DFT results

crystal & case & method & remark & binding energy to a neighbouring Ti vacancy (positive if they attract) [eV] \\
\hline
substitutional Pd on the Ti site in amorphous Ti42Si8N50 & mean over sites & PBEsol on r²SCAN geometries & not checked against measurements; a learned potential made the glass; some hops differ from the host atom's; only 2 sites gave a value; sites were chosen for an easy hop of the host's atom & -0.16 \\